a free-standing (100) film of 8 cation layers cut from body-centred tetragonal (P42/mnm) AlN, indexed on a 5.3 × 5.3 × 3.1 Å cell, bare | LDA on r²SCAN+rVV10 geometries (remark: not checked against measurements) | surface energy per unit area (mean of both faces): 1.8 J/m2 | formation energy E<sub>f</sub> with respect to bulk wurtzite (P63mc): 307.9 meV per cation | energy of the crystal that it was cut from relative to the bulk wurtzite (P63mc) phase: 81.2 meV per cation | unsigned vacuum potential jump ΔV<sub>vac</sub> between opposite faces: 0.00 eV
O at the Σ9 (221)[1-10] symmetric tilt grain boundary in fcc Cu, interstitial, 1.3 solute atoms per nm² | r²SCAN + Landauer transport (remark: this method missed its lab check on pure metals' clean boundaries; may not be converged) | Δγ<sub>GB</sub> (specific resistance change from the clean GB): 0.12 fΩ m² | resistance-area product: 0.369 fΩ m² | average electron reflection coefficient: 29.6 % | Landauer conductance per unit cross-sectional area: 0.8022 ×10¹⁵ S/m²
reactant-side complex (gas-phase ligand exchange, CuCl + Si<sub>2</sub>H<sub>6</sub> → CuH + SiH<sub>3</sub>SiH<sub>2</sub>Cl), 2S+1 = 1 | ωB97X-D3(BJ) | scissile Cu–Cl bond distance: 2.09 Å | Mayer bond order of the reaction's scissile Cu–Cl bond: 0.98 | scissile Si–H bond distance: 1.58 Å | Mayer bond order of the reaction's scissile Si–H bond: 0.57 | d(Cu–H) for the bond formed by the reaction: 1.61 Å | bond order (Mayer) of the Cu–H bond formed on going from reactants to products: 0.37
InGaZnO<sub>4</sub> (space group No. 10), nearest-neighbor V<sub>Zn</sub>–Mg<sub>Zn</sub> pair, Ga and Zn arranged in rows, defect charge -1, total spin 1/2, approximate point group C1 | PBEsol on HSE06 geometries (remark: this charge is never the stable one) | net unpaired spin on all gallium atoms combined: -0.01 electrons | net unpaired spin on all indium atoms combined: 0.00 electrons | net unpaired spin on all magnesium atoms combined: 0.00 electrons | net unpaired spin on all oxygen atoms combined: 0.98 electrons | net unpaired spin on all zinc atoms combined: 0.04 electrons
free-standing rutile (P42/mnm) TiO<sub>2</sub>(100) slab with 6 cation layers, 2×2 slab, coverage of 1 NH<sub>3</sub> per 54 Å² on each face | LDA on r²SCAN+rVV10 geometries (remark: not checked against measurements; sensitive to the arrangement of H) | unsigned vacuum potential jump ΔV<sub>vac</sub> between opposite faces: 0.01 eV
single Co adatom on a free-standing pristine 1T-SnS<sub>2</sub> monolayer | RPBE on r²SCAN+rVV10 geometries (remark: the same calculation in r2SCAN+rVV10 missed its lab check) | maximum binding energy over all sites, relative to the free atom (positive = bound): 3.64 eV | saddle-point energy for passing through, measured from the free-atom limit: -1.56 eV
SiBr<sub>2</sub>Cl<sub>2</sub>(a) → SiBrCl<sub>2</sub>(a) + Br(a) on the Si-terminated (10-12) face of NbSi<sub>2</sub> | harmonic transition-state theory on r²SCAN+rVV10//rev-vdW-DF2 (remark: the same calculation in rev-vdW-DF2 missed its lab check on barriers) | log10 of the forward rate constant in s⁻¹ at 200 °C: 8.4 | log10 of the forward rate constant in s⁻¹ at 300 °C: 9.1 | log10 of the forward rate constant in s⁻¹ at 400 °C: 9.7 | base-10 logarithm of the per-site reverse rate constant in s⁻¹ at 300 °C and unit coverages: -3.3 | log₁₀ of the surface reaction probability per collision from the gas phase at 300 °C: -4.1
the gas-phase dissociative ionization e⁻ + Fe(dmbd)(CO)2 → Fe(dmbd)(CO)⁺ + CO + 2 e⁻, dmbd: 2,3-dimethylbutadiene | ωB97M-V//ωB97X-D3(BJ) (remark: not checked against measurements; a ground state's spin is unsure) | thermodynamic energy threshold E<sub>thr</sub> at 0 K: 7.23 eV
gas-phase reaction e + LaBr<sub>2</sub>(NH<sub>2</sub>) → NH<sub>2</sub>⁺ + LaBr<sub>2</sub> + 2e | PBE0-D3(BJ)//ωB97X-D3(BJ) (remark: not checked against measurements) | thermodynamic energy threshold E<sub>thr</sub> at 0 K: 15.23 eV
the gas-phase dissociation Fe(CO)3(OH2)⁻ (in loosely held pieces) → Fe(CO)2(OH2)⁻ (as loosely held pieces) + CO | ωB97M-V//ωB97X-D3(BJ) (remark: not checked against measurements; the double hybrid and the other functionals disagree; a ground state's spin is unsure; spin-contaminated) | reaction energy for dissociation at 0 K: 1.56 eV
gas-phase reaction InH3 + H2O → InH2(OH) + H2 | r²SCAN-D4//PBE0-D3(BJ) (remark: not checked against measurements; the barrier from the reactants' complex may be much higher) | enthalpy of activation, ΔH‡, at T = 298 K for a single step, with separated reactants as the zero of enthalpy: 27.1 kJ/mol
gas-phase reaction NbCl4(hmds) → NbCl4 + hmds, hmds: bis(trimethylsilyl)amido | ωB97M-V//PBE0-D3(BJ) (remark: not checked against measurements) | enthalpy of bond dissociation at 298 K: 298.0 kJ/mol | reaction free energy at 298 K and 1 bar: 225 kJ/mol | reaction free energy at 500 K and 1 bar: 177 kJ/mol | reaction free energy at 700 K and 1 bar: 130 kJ/mol